DFT results

PdNi2Au3Sn6 in P-3m1, (10-10) surface, 10.7 Å film by r²SCAN => surface energy σ 0.9 J m-2